Calculated properties

BiCdCs (P4/nmm, No. 129) | r²SCAN+rVV10 | mean net atomic charge of Cs from Bader analysis 0.66 e | mean net atomic charge of Cd from Bader analysis 0.23 e | mean net atomic charge of Bi from Bader analysis -0.90 e
Al$_2$CoLaMg (P4/mmm, No. 123) | r²SCAN | mean net atomic charge of La from Bader analysis 1.05 e | mean net atomic charge of Mg from Bader analysis 1.40 e | mean net atomic charge of Co from Bader analysis -4.07 e | mean net atomic charge of Al from Bader analysis 0.81 e
CLa$_2$Si$_2$W$_2$ (C2/m, No. 12) | r²SCAN | mean atomic volume 19 Å3/atom
H2BOF3 (P21/c) | r²SCAN+rVV10 | electron band mass 0.62 m₀